bare Pt(111), surface Pt atom (bonded to 9 Pt, and to C of the adsorbate; 0.2 Å above the adsorbate-free surface's top heavy atom) beside the adsorbed product of the step AlMe2* → AlMe* + Me* (earlier: AlMe3 monomer dissociates at its bond to Me), coverage 0.94 per nm² by r²SCAN+rVV10 (remark: one Me had left the Al atom beforehand, which the equation doesn't show; the program warned about the relaxation's electronic state; the product may have lower forms) -> Pt-Pt bond length (min) 2.77 Å, maximum bond distance r_max(Pt–Pt) 2.94 Å, bond length between surface Pt and adsorbate C 2.05 Å